Simulation summary

scheelite-type ScVO4, F_O by r²SCAN with HSE06 band edges (remark: further charges may be stable) => zero phonon line (hole capture at charge 0) 2.60 eV, relaxation energy (hole capture at charge 0) 0.86 eV, mean phonon energy (hole capture at charge 0) 80 meV, classical barrier to nonradiative capture (hole capture at charge 0) 0.89 eV, emission peak if radiative (hole capture at charge 0) 1.75 eV, emission width at 300 K (hole capture at charge 0) 0.65 eV
Y3Ru4Ge13 (210) surface (space group Pm-3n), terminated by Ge (out of 3 Ge), with Ge and 4 Ge beneath and, on the other side, terminated by 2 Ge, with 2 Ge (out of 3 Ge) and Ge beneath by r2SCAN => mean surface energy 1.12 J/m², mean tensile surface stress averaged over directions 0.6 N/m
α-quartz SiO2 (space group P3221), N on O's site next to Zr on Si's site by HSE06 => binding energy (positive if they attract) (N_O(+1) + Zr_Si(0) + h⁺ → N_O–Zr_Si(+2)) 1.66 eV, binding energy (positive if they attract) (N_O(+1) + Zr_Si(0) → N_O–Zr_Si(+1)) 0.12 eV, binding energy (positive if they attract) (N_O(0) + Zr_Si(0) → N_O–Zr_Si(0)) -0.34 eV, binding energy (positive if they attract) (N_O(-1) + Zr_Si(0) → N_O–Zr_Si(-1)) -0.16 eV
chalcopyrite AgGaTe2, Ga_Ag, in the growth that favours it most by r²SCAN+rVV10 with HSE06 band edges (remark: further charges may be stable) => formation energy with Fermi level at valence band top (charge +2) 0.07 eV, formation energy with Fermi level at valence band top (charge +1) 0.78 eV, formation energy with Fermi level at valence band top (charge 0) 1.38 eV, formation energy with Fermi level at valence band top (charge -1) 3.25 eV, formation energy with Fermi level at valence band top (charge -2) 4.43 eV
Mg2Si2AsP3 (space group C2), V_Si by r²SCAN with HSE06 band edges (remark: further charges may be stable) => emission width at 300 K (electron capture at charge +1) 0.44 eV
ThMg2 (space group Fd-3m), (111) surface, ending in Th over Mg by r2SCAN => work function 3.53 eV
SrCa2Ag2Al7 (10-11) surface (space group R-3m), terminated by half a layer of Sr, with Al beneath by r2SCAN => outer atoms move out from slab middle (Sr) -0.12 Å
MgHg2CdSe4 (space group I-42m), (102) surface, ending in MgHg2CdSe4 over MgHg2CdSe4 by r²SCAN+rVV10 => tensile surface stress averaged over directions 0.3 N/m